Computed values

hexagonal AlTi<sub>2</sub>N (P6<sub>3</sub>/mmc), Ru-for-Ti substitution (Ru<sub>Ti</sub>); DFT-r2SCAN (remark: not checked against measurements); solution energy (against bulk Ru and bulk Ti): 2.17 eV
interstitial Sb impurity in hydrogenated silicon nitride dielectric (amorphous SiN:H, [H] = 20 at.%), charge +1, Fermi level at the gap centre, ⟨lowest-energy site⟩ averaged over the simulation cells; PBEsol on r2SCAN geometries (remark: not checked against measurements; the glass is a bond-switching model; the guest binds to a flaw of the glass in some cells); solution energy (against bulk Sb): 2.26 eV; solution energy (against a free Sb atom): -0.84 eV
fluorine-doped silicate glass (SiOF) with 7 at% F (Si<sub>36</sub>F<sub>8</sub>O<sub>68</sub> supercell), one Xe atom, lowest-energy site in one cell, centered 3.17 Å from the nearest atom of the pristine glass, shortest contact Xe–O 3.35 Å; rev-vdW-DF2 on r2SCAN+rVV10 geometries (remark: not checked against measurements; the glass is a bond-switching model); solution energy (from the free gas, negative if bound): -0.22 eV
tetragonal titanium trialuminide (I4/mmm), Pd-for-Al substitution (Pd<sub>Al</sub>), lowest-energy inequivalent site, rich limits bounded by the elemental phases or spontaneous vacancy formation, competing compounds not considered; PBEsol on r2SCAN geometries (remark: not checked against measurements); solution energy (Ti-rich, Pd from bulk Pd): -0.79 eV; solution energy (Al-rich, Pd from bulk Pd): -0.25 eV
single interstitial K atom in a-InGaZnO<sub>4</sub>, charge +1, Fermi level at the gap centre, ⟨lowest-energy site⟩ averaged over the simulation cells; r2SCAN+rVV10 on r2SCAN geometries (remark: not checked against measurements; a learned potential made the glass); solution energy (against bulk K): -2.92 eV; solution energy (against a free K atom): -3.84 eV
amorphous SiBCN with 8% H (modelled as Si28B24N54C8H10), one Kr atom, at one cell's lowest site, centred 3.08 Å from the nearest atom of the undisturbed glass, closest contact Kr to H 3.08 Å; r2SCAN on r2SCAN+rVV10 geometries (remark: not checked against measurements; the glass is a bond-switching model); solution energy (from the free gas, negative if bound): -0.13 eV
interstitial In atom in a-SiOₓ (x = 1.5), charge state 0, averaged over the lowest-energy site in each cell; PBEsol on r2SCAN geometries (remark: not checked against measurements; the glass is a bond-switching model); solution energy (against bulk In): 1.75 eV; solution energy (against a free In atom): -0.97 eV
orthorhombic dinickel silicide (Pnma), one F atom captured by the Ni monovacancy, the lowest of the inequivalent Ni sites, F next to 1 Si, including the vacancy's formation, F taken from HF with release of H2, removed Ni referred to the pure element; PBEsol on rescaled r2SCAN geometries (remark: not checked against measurements); solution energy (without zero-point energy): 3.31 eV; solution energy (with zero-point energy from r2SCAN): 3.25 eV